First-principles data

Compound  Case  Functional  Remark  ΔE_seg (bulk Cu substitutional reference, negative = exothermic segregation) [eV]
Co at the fcc Cu Σ17(410)[001] symmetric tilt grain boundary  Cu-site substitution at the loosest site, GB area per solute 0.79 nm²  DFT (r2SCAN)  this method missed its lab check  -0.12